α-GeTe (R3m), interstitial Cu
functional: DD-RSH-CAM
distance from the Cu atom to its nearest neighbour, Ge (charge +1): 2.42 Å